First-principles data

[HSE06] Sr6Bi3IBr2 [C2/m], +4.5% biaxial strain in the (001) plane, other dimensions held (remark: without LO-TO splitting): top zone-centre optical mode = 121 1/cm
[GGA-PBEsol] strontium pyroantimonate (Sr2Sb2O7) [Imma, orthorhombic], (001)-plane biaxial strain: -2.4% (remark: without LO-TO splitting): top zone-centre optical mode = 799 1/cm
[HSE06] BaTiV2O8 [P-3m1, trigonal] (remark: without LO-TO splitting): top zone-centre optical mode = 1012 1/cm
[GGA-PBEsol] Mg4IrNiIn2 [P-6m2, hexagonal] (remark: without LO-TO splitting): top zone-centre optical mode = 302 1/cm
[PET-OMat-S (machine-learned potential)] ordered Cd0.2Zn0.8Te [P3m1, trigonal] (remark: without LO-TO splitting): top zone-centre optical mode = 187 1/cm
[PET-OMat-S (machine-learned potential)] Y3Fe2Hg [P4/mmm] (remark: not the ground state; without LO-TO splitting): top zone-centre optical mode = 174 1/cm
[r²SCAN] GaBP2 [P3m1, trigonal] (remark: without LO-TO splitting): top zone-centre optical mode = 741 1/cm
[GGA-PBEsol] Sr3AsIBr2 [P4/mmm, tetragonal] (remark: without LO-TO splitting): top zone-centre optical mode = 158 1/cm
[GGA-PBEsol] AlIn3P3Sb [Pm, monoclinic], +2.4% strain along [100], no Poisson relaxation (remark: without LO-TO splitting): top zone-centre optical mode = 401 1/cm
[GGA-PBEsol] La3Y3InGa2Ge3 [C2, monoclinic] (remark: without LO-TO splitting): top zone-centre optical mode = 194 1/cm
[GGA-PBEsol] Mg6CuGa2 [P-62m] (remark: without LO-TO splitting): top zone-centre optical mode = 260 1/cm
[r²SCAN] Hf2Pt2ZnHg [C2/m, monoclinic], (001)-plane biaxial strain: +0.8% (remark: without LO-TO splitting): top zone-centre optical mode = 202 1/cm
[GGA-PBEsol] Ag2MnPbTe4 [I-42m, tetragonal] (remark: without LO-TO splitting): top zone-centre optical mode = 230 1/cm
[PBEsol+D3(BJ)] CsNaCaH4 [I4mm] (remark: without LO-TO splitting): top zone-centre optical mode = 1295 1/cm
[HSEsol] V2In [I4/mmm, tetragonal] (remark: without LO-TO splitting): top zone-centre optical mode = 330 1/cm
[MACE-MPA-0 (machine-learned potential)] AuCdAlTe3 [Cm, monoclinic] (remark: without LO-TO splitting): top zone-centre optical mode = 287 1/cm